Computed values

Calculations on PbTe (lead telluride) (P6<sub>3</sub>/mmc, No. 194) with PBEsol yield a density of 6.700 g/cm³, a mean distance to the nearest neighbour of 3.137 Å, a lattice constant a of 5.433 Å, a lattice constant c of 6.492 Å and a mean distance from the Pb site to its 4 nearest neighbours of 3.164 Å. Experimentally, PbTe (rock salt, Fm-3m) has a density of 8.164 g/cm³.
Calculations on C<sub>6</sub>H<sub>11</sub>NO<sub>5</sub> (P1, No. 1) with HSE06+D3(BJ) yield a calculated smallest direct gap of 6.764 eV.
Calculations on Zr<sub>6</sub>PdSe<sub>2</sub> (P-62m, No. 189) (at 10 GPa) with r2SCAN yield a lattice constant a of 7.359 Å, a lattice constant c of 3.608 Å, a density of 7.967 g/cm³, a mean distance to the nearest neighbour of 2.731 Å, a shortest distance from Pd to its first shell of neighbours of 2.619 Å and a longest distance from Pd to its first shell of neighbours of 2.619 Å.
With r2SCAN, we obtain for HfCuGa2 (Cmcm) (at 2 GPa) a density of states within about 0.2 eV of the Fermi level of 0.424 states/eV per atom.
Calculations on ZrRuCoIn (F-43m) with MACE-MPA-0 (machine-learned potential) yield a volume of 16.4 Å³/atom.
Calculations on CdTa2O6 (C2/m) with vdW-DF-C09 yield a hole mass (harmonic mean over directions) of 1.125 m_e.
With r2SCAN+D3(BJ)-ATM+SOC, we obtain for TaPt<sub>2</sub>Se<sub>3</sub>Te<sub>3</sub> (Cm, No. 8) (at 8 GPa) a calculated band gap of 0.00 eV.
With optB88-vdW, we obtain for Co3NiAl2 (Cm) (+1.6% biaxial strain in the (100) plane) a magnetic moment of 0.44 μB/atom.